DFT results

GaMo4Te4Se4 (F-43m) by r2SCAN and PBEsol+U -> wavenumber of the most intense infrared band 240 cm⁻¹, integrated intensity of the strongest infrared absorption band 96.8 km/mol, ΣI_IR 226 km/mol, highest polar LO phonon frequency 323 cm⁻¹
Ca3 Co1 O6 Sc1 (R$\bar{3}$c), at 300 K by r2SCAN+U -> grain-interior phonon thermal conductivity parallel to a at 100 nm grain size 5.0 W m⁻¹ K⁻¹, lattice thermal conductivity along the b axis within a single 100 nm grain 5.0 W m⁻¹ K⁻¹, c-axis lattice thermal conductivity of a single 100 nm grain 11 W m⁻¹ K⁻¹